Calculations on the Si⁰ → Si³⁺ → O pathway for C diffusion at the Si(110)–SiO₂ interface (model H, entry 38, Si–Si = 2.33 Å, Si–O–Si = 137°) with r2SCAN (VASP, on a learned potential's structure) yield a total-energy change for the migration step of 4.51 eV and a diffusion barrier of 4.51 eV.